Simulation summary

OH-terminated amorphous SiO2 (4.1 OH nm⁻²), band of the antisymmetric C-H stretch of CH3 bonded to N (the highest in wavenumber of 3 such; one mode per cell) at the reacting site before the step O-H* + (O)2Hf(NEtMe)2* → (O)3Hf(NEtMe)* + HNEtMe (earlier: Hf(NEtMe)4 binds at O-H and loses NEtMe as HNEtMe, then the grafted group loses NEtMe as HNEtMe to another O-H), A_cell = 1.5 nm² / DFT-PBEsol (remark: such values missed their lab check in r2SCAN+rVV10; one small patch, and a learned potential made the glass) / wave number (harmonic) 3033 cm^-1